Relaxed structures from a DFT study of interstitial O near the interface of amorphous Al2O3 on amorphous InGa3Zn2O8

They can include metastable forms and reference structures, such as a clean host or a free molecule. Learned potentials proposed many of the starting structures, and made any amorphous part.

A periodic cell (Al52Ga30In10O159Zn20), relaxed in r2SCAN:
271
Lattice="11 0 0 0 11 0 0 0 25.3497" pbc="T T T"
Ga 8.354 3.892 0.242
O 7.861 9.377 0.245
O 0.279 9.912 0.298
In 2.507 3.904 0.445
Zn 7.565 0.332 0.719
Zn 3.618 0.675 0.7
O 5.616 7.195 0.782
Ga 9.581 9.09 0.936
Ga 5.536 5.234 0.968
Ga 3.417 7.338 1.026
O 5.795 3.191 1.221
O 8.94 5.446 1.178
O 3.678 5.468 1.178
O 1.499 7.729 1.218
In 10.968 6.189 1.261
O 8.962 2.805 1.63
O 2.995 2.293 1.681
Zn 10.906 2.871 1.711
O 3.294 10.096 1.734
O 0.363 0.994 1.782
Zn 1.442 9.711 1.91
O 8.978 10.554 2.146
O 6.264 0.341 2.18
O 0.777 4.461 2.33
O 9.847 7.79 2.329
Ga 6.024 2.082 2.624
O 6 5.492 2.813
Zn 8.29 6.39 2.785
O 3.907 7.814 2.8
O 7.25 7.983 3.135
Ga 10.282 0.375 3.166
Zn 8.667 3.657 3.293
Ga 5.605 7.274 3.318
Ga 2.809 2.004 3.456
Ga 3.843 9.85 3.458
In 7.278 10.001 3.47
O 0.369 9.826 3.6
O 4.635 2.528 3.867
Zn 4.755 4.56 3.901
O 0.942 6.715 3.88
O 7.253 2.427 3.967
Ga 10.7 8.068 3.953
O 2.854 0.338 4.127
Ga 1.253 4.81 4.079
O 9.991 1.85 4.284
O 8.71 5.22 4.321
Zn 2.782 7.134 4.365
O 5.411 9.777 4.406
O 1.737 2.937 4.575
O 3.095 5.198 4.684
O 8.645 10.669 4.936
O 2.945 8.919 5.053
Zn 1.592 10.348 5.122
Ga 8.301 1.505 5.228
O 5.133 7.219 5.157
Ga 5.494 2.434 5.557
O 5.894 4.248 5.622
O 9.987 7.978 5.607
Zn 10.697 2.897 5.849
O 0.507 4.685 5.823
Ga 4.623 8.854 5.978
O 6.653 1.141 6.158
In 7.799 4.978 6.225
Zn 4.796 5.841 6.391
O 8.757 2.848 6.511
In 2.434 3.846 6.514
Zn 10.722 6.324 6.563
O 4.036 2.419 6.715
In 9.091 9.542 6.684
O 0.527 10.294 6.67
O 4.524 10.443 7.006
O 7.055 9.138 7.189
O 1.366 7.059 7.331
O 0.946 2.434 7.423
Ga 6.302 10.792 7.427
O 9.19 5.722 7.499
O 6.299 6.001 7.637
Zn 1.502 0.563 7.736
O 3.634 5.076 7.737
Ga 0.859 8.727 7.713
O 4.199 8.038 7.796
O 8.807 0.213 8.103
Ga 4.426 1.903 8.426
O 10.118 8.753 8.391
In 8.011 2.203 8.473
Zn 2.851 6.691 8.627
O 6.103 1.162 8.723
Ga 3.84 9.776 8.682
In 6.16 7.809 8.77
O 3.12 0.735 8.879
Ga 5.431 4.817 8.926
O 1.997 9.525 8.877
O 7.11 3.984 9.058
Ga 0.346 2.707 9.18
Zn 8.746 5.112 9.259
O 9.638 3.209 9.531
O 4.485 3.28 9.634
O 5.492 9.71 9.605
O 0.219 0.863 9.708
O 1.596 3.904 9.817
Ga 9.504 7.867 9.85
Ga 9.547 10.958 9.809
O 4.902 6.278 9.978
O 7.774 7.314 9.952
Zn 1.892 0.059 10.348
O 10.033 6.204 10.386
O 2.028 6.909 10.457
Zn 6.259 0.241 10.59
O 8.175 1.018 10.586
Ga 3.084 3.314 10.809
O 9.786 9.452 10.909
In 0.732 5.35 11.131
O 3.028 9.819 11.254
O 2.425 1.73 11.503
In 9.125 2.621 11.664
Zn 7.827 6.352 11.715
Ga 2.211 8.273 11.686
Ga 4.52 6.298 11.779
O 3.572 4.632 12.013
O 5.293 1.04 12.078
O 10.942 3.538 12.111
O 8.15 4.479 12.097
Zn 3.65 0.158 12.528
O 6.099 6.908 12.479
Ga 9.873 9.062 12.735
O 10.247 1.038 12.782
Ga 1.022 1.544 12.762
O 3.429 7.427 12.847
O 0.671 8.312 12.824
O 8.521 7.821 12.946
O 0.909 5.573 13.207
Ga 6.189 1.835 13.444
O 1.916 0.036 13.474
O 5.94 3.657 13.644
O 8.047 2.198 13.652
Ga 6.799 8.229 13.685
Zn 4.03 4.035 13.761
Al 7.74 4.13 13.772
O 6.5 10.043 13.767
Al 0.213 4.096 13.873
O 1.405 2.775 14.015
Al 0.896 7.044 14.073
O 9.747 9.978 14.335
Ga 9.421 0.934 14.545
O 9.548 4.349 14.617
Al 3.729 7.498 14.633
O 7.441 5.641 14.753
O 4.151 5.648 14.952
O 10.458 7.191 15.016
O 5.518 7.587 15.047
O 5.556 1.343 15.145
O 3.277 9.27 15.072
Al 1.957 10.488 15.124
O 2.141 6.873 15.264
Al 6.498 10.77 15.356
O 3.311 3.393 15.546
Al 9.036 6.169 15.466
Al 5.83 5.771 15.588
O 7.58 8.542 15.697
Al 10.144 8.874 15.671
O 10.515 1.997 15.76
Al 1.545 2.545 15.804
O 0.885 4.338 15.798
O 8.102 0.382 15.883
Al 2.565 5.166 15.851
O 2.271 0.943 16.055
O 0.672 9.656 16.091
Al 4.828 2.665 16.181
O 8.734 7.932 16.336
Al 9.804 3.56 16.416
O 5.84 4.11 16.449
O 5.585 9.88 16.539
Al 3.951 9.407 16.704
Al 6.157 8.147 16.835
O 8.127 2.887 16.943
O 9.031 5.181 16.947
O 6.623 6.358 17.178
O 4.253 7.76 17.224
Al 7.338 4.462 17.361
Al 8.053 1.215 17.461
O 2.678 5.346 17.602
O 4.365 1.94 17.682
O 2.876 10.217 17.703
O 1.619 2.619 17.768
Al 1.141 9.633 17.877
Al 2.727 1.042 17.952
O 10.387 3.483 18.197
Al 2.993 7.003 18.207
O 1.518 7.942 18.226
O 6.623 0.638 18.317
Al 1.315 4.38 18.381
O 6.892 8.569 18.417
O 10.393 9.149 18.394
O 9.442 0.845 18.505
O 0.978 0.287 18.63
Al 0 1.849 18.601
O 0.208 5.743 18.607
Al 7.351 6.888 18.886
Al 9.542 5.082 18.981
Al 10.849 7.459 19.02
O 7.599 4.792 19.082
O 9.085 6.877 19.133
Al 5.216 1.579 19.229
Al 6.462 10.093 19.354
Al 9.538 10.296 19.435
O 3.476 0.956 19.706
O 4.834 9.38 19.727
O 3.562 6.815 19.84
O 6.035 2.957 20.131
O 1.998 4.281 20.101
O 6.077 6.487 20.084
O 8.019 10.046 20.246
O 0.562 1.96 20.299
Al 1.063 0.202 20.534
Al 6.25 4.747 20.52
O 5.832 0.511 20.627
O 2.157 9.762 20.613
O 9.885 4.705 20.703
O 0.295 7.491 20.733
Al 5.019 7.853 20.691
Al 3.844 10.483 20.707
Al 3.042 5.526 20.886
O 10.483 10.455 20.877
Al 1.42 3.071 21.289
O 4.479 4.643 21.427
Al 6.653 1.87 21.48
Al 0.143 5.832 21.589
Al 1.816 8.169 21.582
O 6.334 8.555 21.729
O 3.674 8.232 21.923
Al 7.691 9.566 21.926
O 8.334 2.363 21.985
O 7.271 4.907 22.044
O 1.902 6.264 21.999
Al 8.951 4.233 22.166
O 1.124 0.441 22.326
O 2.796 2.48 22.285
O 0.523 4.016 22.434
O 4.017 10.95 22.504
Al 4.234 3.431 22.694
Al 10.714 10.216 22.654
O 9.856 6.039 22.799
O 9.189 9.067 22.754
O 7.201 0.096 22.888
O 5.719 2.489 22.863
Al 2.599 0.856 23.086
O 0.908 8.861 23.073
Al 8.521 1.368 23.473
Al 6.649 5.786 23.464
O 5.071 6.404 23.491
Al 4.289 7.931 23.52
Al 5.475 10.807 23.55
Al 9.316 7.483 23.576
O 10.029 0.502 23.915
O 9.321 3.772 23.959
Al 0.083 3.988 24.101
O 7.653 7.116 24.086
O 5.439 9.162 24.212
O 4.11 3.511 24.453
O 2.167 0.578 24.736
O 2.952 8.022 24.669
Al 5.764 2.614 24.784
O 6.69 4.585 24.84
Al 1.127 8.398 24.809
O 5.175 0.886 24.911
O 7.586 1.932 24.883
O 0.967 5.188 25.021
O 10.34 7.711 25.01
O 0.561 2.617 25.112
Al 6.644 8.201 25.105
Al 0.455 0.771 25.259

A periodic cell (Al52Ga30In10O159Zn20), relaxed in r2SCAN:
271
Lattice="11 0 0 0 11 0 0 0 25.3497" pbc="T T T"
Ga 8.355 3.885 0.25
O 7.868 9.368 0.23
O 0.276 9.914 0.293
In 2.495 3.919 0.447
Zn 7.569 0.327 0.727
Zn 3.584 0.691 0.729
O 5.609 7.191 0.719
Ga 9.585 9.091 0.935
Ga 5.534 5.24 0.97
Ga 3.431 7.347 1.03
O 8.944 5.462 1.139
O 5.778 3.21 1.227
O 3.676 5.477 1.173
O 1.514 7.736 1.213
In 10.98 6.191 1.261
O 8.983 2.822 1.639
O 2.979 2.309 1.689
Zn 10.923 2.869 1.735
O 3.29 10.081 1.719
O 0.354 0.986 1.798
Zn 1.431 9.727 1.92
O 8.977 10.559 2.132
O 6.263 0.352 2.181
O 0.797 4.468 2.32
O 9.853 7.791 2.32
Ga 6.03 2.095 2.626
O 6.004 5.516 2.804
Zn 8.289 6.393 2.76
O 3.928 7.814 2.795
O 7.252 7.998 3.09
Ga 10.264 0.375 3.19
Zn 8.691 3.669 3.305
Ga 5.619 7.289 3.35
Ga 3.843 9.847 3.446
Ga 2.816 2.018 3.467
In 7.279 10.011 3.469
O 0.363 9.829 3.603
O 4.639 2.539 3.865
O 7.267 2.452 3.946
Zn 4.762 4.574 3.898
O 0.94 6.719 3.855
Ga 10.695 8.068 3.952
O 2.854 0.338 4.105
Ga 1.26 4.816 4.078
O 9.995 1.879 4.285
O 8.706 5.246 4.307
Zn 2.775 7.14 4.347
O 5.414 9.757 4.384
O 1.744 2.95 4.579
O 3.099 5.216 4.67
O 8.673 10.691 4.902
O 2.946 8.921 5.034
Zn 1.6 10.36 5.125
Ga 8.296 1.525 5.217
O 5.158 7.222 5.17
Ga 5.481 2.448 5.564
O 5.889 4.261 5.612
O 9.978 7.98 5.601
O 0.5 4.702 5.811
Zn 10.677 2.922 5.878
Ga 4.621 8.856 5.973
O 6.64 1.131 6.101
In 7.786 5.005 6.213
Zn 4.772 5.849 6.398
O 8.732 2.868 6.502
In 2.42 3.856 6.526
Zn 10.723 6.335 6.575
O 4.032 2.437 6.72
In 9.102 9.566 6.673
O 0.513 10.296 6.652
O 4.52 10.459 6.968
O 7.059 9.164 7.167
O 0.94 2.464 7.429
O 1.372 7.054 7.35
Ga 6.294 10.812 7.398
O 9.185 5.721 7.486
O 6.288 6.01 7.634
O 3.614 5.087 7.732
Ga 0.858 8.726 7.704
Zn 1.45 0.573 7.761
O 4.19 8.055 7.773
O 8.83 0.243 8.074
Ga 4.418 1.926 8.436
O 10.115 8.752 8.368
In 8.021 2.232 8.478
Ga 3.831 9.801 8.643
O 6.11 1.191 8.683
Zn 2.848 6.695 8.684
In 6.143 7.832 8.754
O 1.993 9.555 8.839
O 3.127 0.739 8.864
Ga 5.42 4.836 8.929
O 7.102 4.007 9.08
Ga 0.368 2.753 9.204
Zn 8.727 5.146 9.254
O 9.645 3.237 9.515
O 4.485 3.301 9.641
O 5.476 9.739 9.578
O 0.252 0.883 9.655
O 1.616 3.955 9.826
Ga 9.489 7.9 9.841
Ga 9.575 10.994 9.782
O 4.802 6.306 9.931
O 7.76 7.338 9.911
Zn 1.906 0.05 10.339
O 9.986 6.232 10.399
Zn 6.281 0.262 10.546
O 8.19 1.048 10.545
O 1.946 6.945 10.505
Ga 3.091 3.353 10.832
O 9.82 9.489 10.876
In 0.683 5.384 11.17
O 2.958 9.772 11.273
O 2.484 1.725 11.471
In 9.136 2.646 11.655
Zn 7.855 6.378 11.709
Ga 4.496 6.348 11.755
Ga 2.121 8.256 11.807
O 5.302 1.037 12.03
O 10.972 3.549 12.039
O 3.596 4.652 12.047
O 8.172 4.492 12.126
O 6.102 6.95 12.358
Zn 3.721 0.07 12.501
O 10.373 1.03 12.629
Ga 1.145 1.487 12.741
Ga 9.832 9.139 12.715
O 3.412 7.419 12.857
O 8.453 7.943 12.867
O 0.572 8.319 12.958
O 0.633 5.624 13.268
Ga 6.226 1.805 13.391
O 2.023 0.008 13.504
O 8.076 1.92 13.588
Ga 6.73 8.264 13.642
O 6.058 3.614 13.654
Al 0.131 4.039 13.828
Zn 4.209 4.145 13.788
Al 7.783 4.227 13.825
O 6.458 10.101 13.759
O 1.339 2.733 14.009
Al 0.625 7.032 14.249
O 9.719 10.12 14.292
Ga 9.578 1.004 14.375
O 9.475 3.96 14.533
Al 3.7 7.47 14.656
O 7.4 5.671 14.81
O 5.526 7.627 14.913
O 4.136 5.669 15.017
O 5.514 1.434 15.137
O 3.392 9.233 15.109
O 2.042 6.823 15.225
Al 2.072 10.424 15.152
O 10.223 7.251 15.273
Al 6.316 10.868 15.299
O 3.285 3.403 15.524
O 8.107 8.339 15.695
Al 9.988 9.005 15.662
O 10.499 1.853 15.813
Al 1.564 2.507 15.781
O 0.801 4.261 15.788
Al 2.504 5.144 15.822
Al 5.78 6.034 15.769
Al 8.57 6.568 15.86
O 0.69 9.627 16.043
O 2.319 0.916 16.05
O 7.888 0.032 16.225
Al 4.814 2.767 16.219
Al 9.822 3.542 16.326
O 5.775 4.236 16.559
O 5.766 9.819 16.573
Al 4.193 9.151 16.741
O 8.085 2.832 16.899
O 9.068 5.141 16.904
Al 7.45 9.33 17.002
O 4.09 7.469 17.087
O 6.957 6.397 17.164
Al 7.363 4.447 17.341
O 9.411 9.056 17.381
Al 7.983 1.22 17.563
O 2.563 5.258 17.585
O 3.016 10.113 17.594
O 4.403 1.924 17.687
O 1.633 2.548 17.744
Al 1.295 9.61 17.753
Al 2.795 0.969 17.887
O 10.409 3.444 18.16
Al 2.861 6.909 18.163
O 1.393 7.932 18.243
Al 1.258 4.29 18.377
O 6.63 0.611 18.531
O 9.449 0.888 18.53
Al 0.053 1.797 18.509
O 1.024 0.188 18.569
O 7.133 8.763 18.629
O 10.267 9.218 18.558
O 0.208 5.684 18.694
Al 7.338 6.976 18.847
Al 9.52 5.012 18.958
O 7.618 4.677 19.092
O 9.08 6.842 19.066
Al 10.832 7.371 19.079
Al 5.191 1.538 19.263
Al 9.491 10.505 19.61
O 3.43 0.902 19.684
O 4.767 9.355 19.654
O 3.494 6.784 19.794
Al 6.448 10.053 19.752
O 6.07 6.483 20.012
O 1.993 4.211 20.093
O 0.588 1.895 20.231
O 6.012 2.901 20.176
Al 1.151 0.166 20.492
Al 6.276 4.715 20.471
O 8.056 10.407 20.512
Al 4.954 7.819 20.592
O 2.19 9.71 20.629
O 9.865 4.681 20.702
Al 3.858 10.461 20.733
O 5.678 0.475 20.767
Al 3.027 5.473 20.848
O 0.263 7.469 20.776
O 10.599 10.373 20.884
Al 1.419 2.997 21.273
O 4.486 4.636 21.396
O 6.397 8.743 21.412
Al 6.629 1.834 21.525
Al 0.146 5.769 21.591
Al 1.823 8.134 21.586
O 3.709 8.185 21.899
O 8.318 2.339 21.982
O 7.275 4.895 22.017
O 1.905 6.225 21.976
Al 8.934 4.18 22.144
Al 7.727 9.63 22.067
O 1.149 0.469 22.299
O 2.821 2.47 22.279
O 0.518 3.955 22.416
O 3.973 10.898 22.562
Al 4.24 3.447 22.689
Al 10.773 10.23 22.673
O 9.886 5.983 22.835
O 9.233 9.066 22.793
O 5.715 2.492 22.898
O 7.181 0.122 22.995
Al 2.6 0.867 23.109
O 0.946 8.86 23.081
Al 6.67 5.759 23.448
O 5.108 6.401 23.415
Al 8.547 1.441 23.522
Al 4.291 7.9 23.51
Al 9.358 7.455 23.576
Al 5.444 10.824 23.586
O 10.045 0.524 23.913
O 9.309 3.684 23.939
O 7.664 7.129 24.017
Al 0.073 3.977 24.089
O 5.501 9.127 24.105
O 4.101 3.533 24.452
O 2.147 0.586 24.75
O 2.974 8.02 24.663
Al 5.743 2.62 24.804
O 6.7 4.592 24.839
Al 1.145 8.402 24.82
O 5.143 0.892 24.944
O 7.571 1.95 24.925
O 0.957 5.188 25
O 10.362 7.704 25.012
O 0.555 2.624 25.126
Al 6.666 8.188 25.079
Al 0.445 0.782 25.282

A periodic cell (Al52Ga30In10O159Zn20, charge +1, net moment 1 μB), relaxed in r2SCAN:
271
Lattice="11 0 0 0 11 0 0 0 25.3497" pbc="T T T"
O 7.87 9.387 0.221
Ga 8.341 3.934 0.314
O 0.299 9.932 0.307
In 2.524 3.909 0.458
Zn 7.561 0.33 0.678
Zn 3.631 0.676 0.725
O 5.579 7.229 0.684
Ga 9.594 9.109 0.942
Ga 5.535 5.253 0.963
Ga 3.451 7.367 1.033
O 8.979 5.49 1.15
O 5.817 3.203 1.218
O 3.686 5.487 1.161
O 1.533 7.754 1.219
In 0.017 6.214 1.289
O 8.995 2.835 1.648
O 3.022 2.295 1.688
Zn 10.934 2.887 1.746
O 3.315 10.076 1.726
O 0.383 1.01 1.811
Zn 1.455 9.725 1.936
O 8.993 10.572 2.127
O 6.277 0.352 2.163
O 0.828 4.472 2.323
O 9.867 7.808 2.331
Ga 6.039 2.09 2.625
O 6.011 5.527 2.79
Zn 8.312 6.4 2.782
O 3.944 7.811 2.807
O 7.26 8.003 3.069
Ga 10.281 0.381 3.186
Zn 8.706 3.643 3.344
Ga 5.635 7.295 3.37
Ga 2.83 2.009 3.466
Ga 3.864 9.847 3.458
In 7.292 10.018 3.451
O 0.377 9.838 3.613
O 4.651 2.538 3.866
Zn 4.78 4.574 3.895
O 0.944 6.719 3.852
O 7.269 2.431 3.958
Ga 10.709 8.078 3.965
O 2.869 0.333 4.115
Ga 1.28 4.814 4.084
O 9.992 1.881 4.283
O 8.708 5.24 4.318
Zn 2.783 7.14 4.342
O 5.435 9.758 4.395
O 1.758 2.948 4.577
O 3.116 5.219 4.677
O 8.672 10.681 4.911
O 2.965 8.913 5.044
Zn 1.619 10.35 5.136
Ga 8.3 1.51 5.233
O 5.189 7.22 5.186
Ga 5.488 2.442 5.566
O 5.893 4.255 5.611
O 10 7.979 5.619
O 0.514 4.696 5.816
Zn 10.68 2.919 5.874
Ga 4.638 8.851 5.985
O 6.648 1.136 6.136
In 7.785 5 6.227
Zn 4.774 5.841 6.399
O 8.741 2.863 6.508
In 2.427 3.841 6.531
Zn 10.727 6.32 6.585
O 4.037 2.422 6.725
In 9.088 9.546 6.676
O 0.536 10.288 6.669
O 4.524 10.447 6.994
O 7.05 9.14 7.18
O 0.935 2.442 7.423
O 1.35 7.048 7.394
Ga 6.302 10.798 7.413
O 9.18 5.734 7.497
O 6.287 5.996 7.642
Zn 1.481 0.571 7.746
O 3.621 5.073 7.74
Ga 0.849 8.728 7.73
O 4.194 8.038 7.782
O 8.797 0.224 8.069
Ga 4.415 1.901 8.44
O 10.104 8.795 8.411
In 8.002 2.208 8.473
O 6.096 1.161 8.711
Zn 2.857 6.692 8.673
Ga 3.833 9.777 8.666
In 6.147 7.808 8.766
O 3.111 0.729 8.881
Ga 5.416 4.812 8.927
O 1.999 9.516 8.884
O 7.098 3.986 9.07
Ga 0.342 2.72 9.187
Zn 8.744 5.112 9.255
O 9.627 3.213 9.515
O 5.47 9.7 9.611
O 0.213 0.861 9.683
O 4.474 3.277 9.651
O 1.587 3.93 9.799
Ga 9.546 10.94 9.772
O 4.832 6.279 9.947
Ga 9.487 7.871 9.854
O 7.758 7.309 9.952
Zn 1.87 0.036 10.344
O 10.033 6.212 10.373
Zn 6.266 0.233 10.569
O 8.177 1.006 10.554
O 2.054 6.911 10.552
Ga 3.052 3.321 10.801
O 9.769 9.453 10.917
In 0.725 5.37 11.161
O 2.963 9.805 11.298
O 2.413 1.729 11.499
In 9.123 2.616 11.636
Ga 4.419 6.319 11.742
Zn 7.808 6.31 11.698
Ga 2.156 8.278 11.805
O 10.963 3.542 12.05
O 3.489 4.649 12.023
O 5.278 1.009 12.052
O 8.152 4.46 12.1
O 6.044 6.876 12.401
Zn 3.63 0.161 12.511
Ga 9.813 9.071 12.744
O 10.246 1.095 12.776
Ga 1.029 1.542 12.767
O 3.44 7.452 12.902
O 8.459 7.823 12.932
O 0.603 8.314 12.926
O 0.71 5.617 13.271
Ga 6.136 1.857 13.401
O 1.925 0.053 13.504
Ga 6.699 8.211 13.54
O 7.986 2.144 13.591
O 5.916 3.671 13.635
Al 0.128 4.059 13.822
Zn 4.009 4.059 13.754
Al 7.77 4.08 13.781
O 6.534 10.001 13.766
O 1.349 2.784 14.03
Al 0.713 7.05 14.205
O 9.74 10.053 14.298
Ga 9.401 0.986 14.526
O 9.502 4.098 14.58
O 7.43 5.588 14.744
Al 3.712 7.491 14.692
O 4.121 5.673 14.984
O 5.63 7.55 15.04
O 5.473 1.319 15.095
O 3.325 9.278 15.098
Al 2.008 10.508 15.149
O 10.266 7.322 15.164
O 2.072 6.862 15.273
Al 6.47 10.807 15.306
O 3.274 3.408 15.526
Al 5.814 5.694 15.566
Al 8.777 6.419 15.604
Al 10.153 9.069 15.697
O 8.053 0.432 15.832
O 10.53 1.936 15.841
Al 1.493 2.524 15.816
Al 2.506 5.147 15.841
O 0.819 4.32 15.855
O 7.919 8.054 15.931
O 2.323 0.964 16.073
O 0.727 9.703 16.127
Al 4.777 2.642 16.159
Al 9.823 3.589 16.376
O 5.837 4.047 16.418
O 5.704 9.797 16.502
Al 4.029 9.414 16.715
Al 6.221 8.062 16.808
O 8.861 8.78 16.844
O 8.996 5.223 16.912
O 8.152 2.887 16.98
O 6.571 6.259 17.207
O 4.255 7.729 17.156
Al 8.067 1.198 17.441
Al 7.318 4.427 17.363
O 2.669 5.319 17.587
O 4.388 1.946 17.694
O 2.959 10.227 17.728
O 1.615 2.618 17.774
Al 1.208 9.639 17.922
Al 2.745 1.062 17.967
O 10.387 3.511 18.193
Al 3 6.969 18.152
O 1.564 7.938 18.24
O 6.636 0.602 18.3
Al 1.284 4.374 18.352
O 9.44 0.823 18.515
O 6.789 8.472 18.454
O 1.024 0.306 18.637
Al 10.996 1.85 18.573
O 0.216 5.768 18.599
O 10.518 9.187 18.55
Al 9.557 5.101 18.949
Al 7.337 6.827 18.921
Al 10.867 7.472 19.032
O 7.576 4.806 19.094
O 9.079 6.887 19.107
Al 5.249 1.583 19.241
Al 6.449 10.063 19.309
Al 9.531 10.293 19.468
O 3.486 0.986 19.72
O 3.594 6.748 19.786
O 4.841 9.343 19.786
O 1.974 4.269 20.088
O 6.105 2.896 20.186
O 6.117 6.496 20.201
O 7.99 9.935 20.242
O 0.531 1.963 20.291
Al 1.039 0.211 20.537
O 5.817 0.457 20.595
Al 6.269 4.688 20.559
Al 4.907 7.772 20.625
O 2.154 9.771 20.624
O 9.896 4.748 20.68
Al 3.852 10.518 20.7
O 0.277 7.488 20.766
Al 3.038 5.481 20.858
O 10.432 10.515 20.934
Al 1.411 3.056 21.277
O 4.487 4.603 21.393
Al 6.71 1.741 21.561
Al 0.156 5.823 21.587
Al 1.795 8.184 21.592
O 6.414 8.446 21.8
O 3.681 8.189 21.91
O 8.389 2.389 21.982
O 1.92 6.251 21.977
Al 7.752 9.656 21.972
Al 8.985 4.245 22.123
O 7.304 4.891 22.063
O 1.128 0.467 22.327
O 2.792 2.498 22.291
O 0.496 3.997 22.425
O 3.999 10.955 22.501
Al 4.253 3.416 22.691
Al 10.724 10.273 22.7
O 7.103 0.127 22.776
O 9.204 9.094 22.808
O 5.729 2.463 22.878
O 9.876 5.982 22.851
Al 2.597 0.877 23.093
O 0.916 8.886 23.085
O 5.082 6.356 23.421
Al 6.674 5.775 23.464
Al 4.272 7.861 23.511
Al 5.463 10.845 23.522
Al 8.804 1.788 23.61
Al 9.352 7.474 23.591
O 10.088 0.596 23.97
O 9.351 3.621 23.97
O 5.532 9.111 23.997
Al 0.123 4.012 24.111
O 7.678 7.112 24.066
O 4.13 3.502 24.456
O 2.192 0.59 24.745
O 2.977 8.053 24.667
Al 5.771 2.593 24.792
Al 1.146 8.428 24.824
O 5.197 0.85 24.933
O 7.59 1.955 24.896
O 6.724 4.615 24.857
O 0.988 5.223 25.016
O 10.367 7.727 25.018
O 0.615 2.652 25.137
Al 6.677 8.206 25.068
Al 0.498 0.796 25.305
